AgBiF4 in P4/mmm, vanadium-on-Bi substitution by r²SCAN with HSE06 band edges (remark: further charges may be stable) => transition level above valence band (+2/+1) 1.16 eV, transition level above valence band (+1/0) 2.22 eV, transition level below conduction band (+1/0) 1.59 eV
Ag2In2Se3S in C2 by r²SCAN+rVV10 => rms displacement at 298 K (Ag, a) 0.200 Å, rms displacement at 298 K (Ag, b) 0.184 Å, rms displacement at 298 K (Ag, c) 0.213 Å, rms displacement at 298 K (In, a) 0.131 Å, rms displacement at 298 K (In, b) 0.134 Å, rms displacement at 298 K (In, c) 0.138 Å